First-principles data

- LaY2InO [P4/mmm], neutral O interstitial, 30-atom cell, from the pure elements: PBEsol defect formation enthalpy ΔH<sub>f</sub> -4.4 eV
- Cd1 Ge1 O4 Zn1 [#24], neutral point defect V<sub>Ge</sub>, relative to the pure elements, supercell of 28 atoms: MACE-MPA-0 (machine-learned potential) defect formation enthalpy ΔH<sub>f</sub> 10.8 eV